Simulation summary

CoNiAl₂ intermetallic [P2₁/m] (with the lattice vectors of CoNiSi₂) was studied in r2SCAN, where its mean distance to the closest neighbouring atom equals 2.322 Å and its average Al-site bond length (12 nearest neighbors) equals 2.533 Å. Ag₃InSnBi intermetallic [R3] (+4.5% shear, axes [0001] and [1-100]) was studied in r2SCAN (remark: doubtful: the cells may differ in a second way, such as a distortion that only some of them made, so their differences needn't come from the stated change), where its mean distance to the closest neighbouring atom equals 2.921 Å, its minimum distance from In to its nearest neighbors equals 3.042 Å and its first-shell In bond distance (max.) equals 3.660 Å. Within r2SCAN, GaIn₇P₂As₆ [Pmm2] ((001)-plane biaxial strain: +2%, cell clamped out of plane) is found to have a mean distance to the closest neighbouring atom of 2.592 Å, a minimum distance from As to its nearest neighbors of 2.512 Å and a first-shell As bond distance (max.) of 2.697 Å. MnCuCs₂I₅Cl [Fmm2] (up-up-down spin configuration) was studied in PBEsol, where its mean distance to the closest neighbouring atom equals 2.774 Å. P₄Se₂S₃ [C2/c] (with the lattice vectors of As₄Se₂S₃) was studied in r2SCAN+D3(BJ), where its mean distance to the closest neighbouring atom equals 2.163 Å and its average P-site bond length (3 nearest neighbors) equals 2.235 Å. AgLa₂As₂O [C2/m] (+1.6% strain along [001], no Poisson relaxation) was studied in HSE06, where its mean distance to the closest neighbouring atom equals 2.494 Å, its minimum distance from La to its nearest neighbors equals 2.377 Å and its first-shell La bond distance (max.) equals 2.497 Å. uranium digermanide [Cmmm] ((100)-plane biaxial strain: +4.5%, cell clamped out of plane) was studied in PBEsol, where its mean distance to the closest neighbouring atom equals 2.862 Å, its minimum distance from U to its nearest neighbors equals 2.906 Å and its first-shell U bond distance (max.) equals 3.566 Å. Nb3CoNi2Si3 [P3m1] (on the lattice of V3CoNi2Si3) was studied in r2SCAN, where its mean distance to the closest neighbouring atom equals 2.288 Å and its average Nb-site bond length (10 nearest neighbors) equals 2.671 Å. Within r2SCAN, WMo₂NbO₈ (tungsten molybdenum niobium oxide) [P2/m] (with the lattice vectors of WMo₂VO₈) is found to have a mean distance to the closest neighbouring atom of 1.939 Å and an average Nb-site bond length (6 nearest neighbors) of 2.009 Å. Within PBEsol, TeSe₃O [P1] (+4.5% strain along [010], no Poisson relaxation) is found to have a mean distance to the closest neighbouring atom of 2.239 Å, a minimum distance from O to its nearest neighbors of 1.974 Å and a first-shell O bond distance (max.) of 2.168 Å. SnMgP₂O₈ [C2/m] ((010)-plane biaxial strain: +1%, cell clamped out of plane) was studied in r2SCAN, where its mean distance to the closest neighbouring atom equals 1.605 Å, its minimum distance from Mg to its nearest neighbors equals 1.963 Å and its first-shell Mg bond distance (max.) equals 2.226 Å. Within PBEsol, Rh₃Co₄Ni intermetallic [Pm] (+2.25% shear, axes [100] and [010]) is found to have a mean distance to the closest neighbouring atom of 2.453 Å, a minimum distance from Rh to its nearest neighbors of 2.485 Å and a first-shell Rh bond distance (max.) of 2.643 Å. Within HSE06+D3, Al₂MgGeO₆ [P-3m1] ((0001)-plane biaxial strain: -2.4%, cell clamped out of plane) is found to have a mean distance to the closest neighbouring atom of 1.801 Å, a minimum distance from Al to its nearest neighbors of 1.680 Å and a first-shell Al bond distance (max.) of 1.775 Å. Within HSE06, MgAgAlSe₃ (magnesium silver aluminum selenide) [Cm] (-3% strain along [010], no Poisson relaxation) is found to have a mean distance to the closest neighbouring atom of 2.435 Å, a minimum distance from Mg to its nearest neighbors of 2.512 Å and a first-shell Mg bond distance (max.) of 2.599 Å. Ti₂Ni₄ZnAl intermetallic [P-3m1] (-3.6% strain along [1-100], no Poisson relaxation) was studied in r2SCAN, where its mean distance to the closest neighbouring atom equals 2.381 Å, its minimum distance from Zn to its nearest neighbors equals 2.338 Å and its first-shell Zn bond distance (max.) equals 2.373 Å. α-diiron trioxide (+1.12% shear, axes [11-20] and [0001]) was studied in r2SCAN, where its mean distance to the closest neighbouring atom equals 1.964 Å, its minimum distance from Fe to its nearest neighbors equals 1.962 Å and its first-shell Fe bond distance (max.) equals 2.138 Å. Within r2SCAN, Cd₃SiO [Imma] (with the lattice vectors of Ca₃SiO) is found to have a mean distance to the closest neighbouring atom of 2.508 Å and an average Cd-site bond length (2 nearest neighbors) of 2.484 Å. Within PBEsol, CoMn₇B₄ (cobalt manganese boride) [Amm2] (with the lattice vectors of CoNi₇B₄) (remark: doubtful) is found to have a mean distance to the closest neighbouring atom of 2.083 Å and an average Mn-site bond length (15 nearest neighbors) of 2.440 Å. PtPd3Ge4 [Pm] (+3.38% shear strain between [100] and [010]) was studied in r2SCAN, where its mean distance to the closest neighbouring atom equals 2.488 Å, its minimum distance from Pt to its nearest neighbors equals 2.483 Å and its first-shell Pt bond distance (max.) equals 3.010 Å. Within r2SCAN, Hf₆Ga₂C (hafnium gallium carbide) [P4/mmm] (with the lattice vectors of Ti₆Ga₂C) is found to have a mean distance to the closest neighbouring atom of 2.418 Å and a mean distance between the Hf site and its first-shell neighbors of 2.703 Å. Within HSE06, InAl4As4Sb [R3m] (+1% biaxial strain in the (0001) plane, other dimensions held) is found to have a mean distance to the closest neighbouring atom of 2.507 Å, a minimum distance from As to its nearest neighbors of 2.454 Å and a first-shell As bond distance (max.) of 2.651 Å. Fe₂ZrGe₂ (iron zirconium germanide) [I4/mmm] (with the lattice vectors of Fe₂ZrSi₂) was studied in PBEsol, where its mean distance to the closest neighbouring atom equals 2.371 Å and its average Ge-site bond length (5 nearest neighbors) equals 2.251 Å. Y2IrCu3 [R-3m] (on the lattice of Y2IrNi3) was studied in r2SCAN, where its mean distance to the closest neighbouring atom equals 2.680 Å and its average Cu-site bond length (6 nearest neighbors) equals 2.546 Å. Within HSE06, Pb₂Lu₂O₅ (lead lutetium oxide) [P4/mmm] (with the lattice vectors of Ba₂Lu₂O₅) is found to have a mean distance to the closest neighbouring atom of 2.313 Å and a mean distance between the Pb site and its first-shell neighbors of 3.021 Å.